{"compound": "non-crystalline Y₂O₃", "system": "one triplet O2 molecule, at one cell's bottleneck, in a ring of 4 Y and 4 O atoms, centred 1.74 Å from the nearest atom of the undisturbed glass, closest contact O to O 2.08 Å", "method": "transition-state theory on r²SCAN+rVV10", "remark": "not checked against measurements; a learned potential made the glass; the search can miss sites where the gas takes an electron or reacts; for the intact gas, which may also react with the glass; the gas is partly an ion, which semilocal DFT favours; some of the gas's spin passes to the glass; the barrier is only a lower bound for its path; uncertain by an order of magnitude or more; a real film may be far more permeable", "common logarithm of that cell's permeation coefficient in mol/(m s Pa) for a dilute gas at 25 °C": -41.3, "common logarithm of that cell's permeation coefficient in mol/(m s Pa) for a dilute gas at 200 °C": -32.0, "common logarithm of that cell's permeation coefficient in mol/(m s Pa) for a dilute gas at 400 °C": -27.1}